DFT results

nitrided SiO<sub>2</sub>/4H-SiC (polar faces), Si atom (bonded to 3 O at 1.61 to 1.63 Å and 1 Si at 2.46 Å; 1.5 Å from the defect's centre; 3.6 Å into the amorphous SiO2 from the interface at the C face (000-1) of 4H-SiC) at an O vacancy (charge 0; 2.3 Å into the amorphous SiO2 from the interface at the C face (000-1) of 4H-SiC) in a stack by r²SCAN ΔSCF on HSE06 geometries (remark: atoms' shifts narrowly missed their lab check; one small model of the interface; the frozen core made Si's shifts 12% too large in test molecules) => Si 2p chemical shift relative to the same atom in the absence of the defect -0.91 eV
SiO<sub>2</sub>/Si(001) stack, Si atom (bonded to 1 H at 1.45 Å and 3 O at 1.62 to 1.65 Å; bonded to the added H; 1.9 Å into the amorphous SiO2 from the interface) at a regular Si-Si bond with added 2 H (charge 0; 1.2 Å into the amorphous SiO2 from the interface) in a stack by r²SCAN ΔSCF on HSE06 geometries (remark: atoms' shifts narrowly missed their lab check; one small model of the interface; the frozen core made Si's shifts 12% too large in test molecules) => Si 2p chemical shift relative to the same atom in the absence of the defect 0.40 eV
Si<sub>0.75</sub>Ge<sub>0.25</sub>(001) channel strained to Si with HfO<sub>2</sub>/SiO<sub>2</sub> as gate dielectric, Si atom (bonded to 2 H at 1.48 to 1.50 Å, 1 O at 1.65 Å and 1 Ge at 2.38 Å; bonded to the added H; 0.3 Å into the amorphous SiO2 from the Si0.75Ge0.25/SiO2 interface at the channel's lower face) at interstitial H (charge -1; 1.3 Å into the amorphous SiO2 from the Si0.75Ge0.25/SiO2 interface at the channel's lower face) in a stack by HSE06 ΔSCF (remark: atoms' shifts narrowly missed their lab check; one small model of the interface; the alloy is an ordered stand-in; the frozen core made Si's shifts 12% too large in test molecules; includes this model's interface dipole) => Si 2p BE shift (reference: mean line position inside defect-free Si<sub>0.75</sub>Ge<sub>0.25</sub>) 0.72 eV
La-doped HfO<sub>2</sub>/SiO<sub>2</sub> dielectric stack on the (001) surface of silicon, Si atom (bonded to 1 P at 2.33 Å and 3 Si at 2.35 to 2.37 Å; bonded to the added P; 1.8 Å into the Si from the Si/SiO2 interface at the channel's lower face) at a Si dangling bond (backed by two Si and one O) with P in place of the Si (charge 0; 0.3 Å into the Si from the Si/SiO2 interface at the channel's lower face) in a stack by HSE06 ΔSCF (remark: atoms' shifts narrowly missed their lab check; one small model of the interface; the frozen core made Si's shifts 12% too large in test molecules) => Si 2p chemical shift relative to the same atom in the absence of the defect 0.27 eV